ωB97X-D3(BJ) gives gaseous SiF3(NHMe) (name: trifluoro(methylamino)silane) a Si partial atomic charge (Hirshfeld) of 0.61 e, a Hirshfeld net atomic charge on each fluorine of -0.19 e and a Hirshfeld charge on the methylamido ligand of -0.03 e.
ωB97X-D3(BJ) gives gaseous SiMe2(OMe) (name: methoxodimethylsilicon) a Si partial atomic charge (Hirshfeld) of 0.31 e, a least positive partial charge on a single methyl ligand from Hirshfeld population analysis of -0.09 e, a most positive Hirshfeld charge of an individual coordinated methyl group of -0.07 e, a charge on the MeO ligand from Hirshfeld population analysis of -0.15 e, a Hirshfeld spin on Si of 0.72 and a lowest methyl ligand spin population (Hirshfeld) of 0.08.
ωB97X-D3(BJ) gives gaseous SiH3(iPr-amd)⁺ (doublet, rearranged, cation of: (N,N'-diisopropylacetamidinato)silane) a Si partial atomic charge (Hirshfeld) of 0.34 e and a Hirshfeld spin on Si of 0.76.
ωB97X-D3(BJ) predicts that gaseous SiEt(NMe2)⁺ (doublet, cation of: (dimethylamido)(ethyl)silicon) has a Si partial atomic charge (Hirshfeld) of 0.60 e, a Hirshfeld (stockholder) charge of the coordinated ethyl group of 0.17 e, a Hirshfeld partial charge of the N(CH3)2 ligand of 0.23 e, a Hirshfeld spin on Si of 0.74, a Hirshfeld spin pop. on Et of 0.19 and an integrated spin density on the dimethylamido moiety (Hirshfeld partitioning) of 0.07.
ωB97X-D3(BJ) predicts that gaseous SiH3F (name: fluorosilane) has a Si partial atomic charge (Hirshfeld) of 0.42 e, a Hirshfeld net atomic charge on each hydrogen of -0.07 e and a F partial atomic charge (Hirshfeld) of -0.21 e.
ωB97X-D3(BJ) predicts that gaseous SiF3(OAc) (name: (acetato)trifluorosilane) has a Si partial atomic charge (Hirshfeld) of 0.66 e, a Hirshfeld net atomic charge on each fluorine of -0.17 e and a Hirshfeld charge on the acetato ligand of -0.14 e.
ωB97X-D3(BJ) predicts that gaseous SiI4 (name: silicon tetraiodide) has a Si partial atomic charge (Hirshfeld) of 0.15 e and a Hirshfeld net atomic charge on each iodine of -0.04 e.
ωB97X-D3(BJ) predicts that gaseous SiCl3(OAc)⁻ (doublet, anion of: (acetato)trichlorosilane) has a Si partial atomic charge (Hirshfeld) of 0.35 e, a lowest Hirshfeld (stockholder) charge at any one chlorine centre of -0.29 e, a maximum Hirshfeld partial charge among the Cl atoms of -0.22 e, a Hirshfeld charge on the acetato ligand of -0.62 e, a Hirshfeld spin on Si of 0.04 and a lowest spin population on an individual chlorine atom from Hirshfeld analysis of 0.00.
ωB97X-D3(BJ) predicts that gaseous Si(NH2)(OMe)2⁺ (singlet, cation of: amidodimethoxosilicon) has a Si partial atomic charge (Hirshfeld) of 0.80 e, a Hirshfeld charge of the amido ligand of 0.10 e and a net Hirshfeld charge per methoxo group of 0.05 e.
ωB97X-D3(BJ) gives gaseous SiH(OMe)3 (name: trimethoxysilane) a Si partial atomic charge (Hirshfeld) of 0.50 e, a Hirshfeld charge of the lone H atom attached to the central Si atom of -0.08 e and a net Hirshfeld charge per methoxo group of -0.14 e.
ωB97X-D3(BJ) gives gaseous SiFI2 (name: fluorodiiodosilyl radical) a Si partial atomic charge (Hirshfeld) of 0.27 e, a F partial atomic charge (Hirshfeld) of -0.19 e, a Hirshfeld net atomic charge on each iodine of -0.04 e, a Hirshfeld spin on Si of 0.60, a Hirshfeld spin on F of 0.06 and a Hirshfeld spin density on each iodine atom of 0.17.
ωB97X-D3(BJ) predicts that gaseous SiMe3(vinyl)⁺ (doublet, cation of: vinyltrimethylsilane) has a Si partial atomic charge (Hirshfeld) of 0.46 e, a least positive partial charge on a single methyl ligand from Hirshfeld population analysis of 0.02 e, a most positive Hirshfeld charge of an individual coordinated methyl group of 0.08 e, a total Hirshfeld charge on the vinyl (C2H3) moiety of 0.44 e, a Hirshfeld spin on Si of 0.08 and a lowest methyl ligand spin population (Hirshfeld) of 0.00.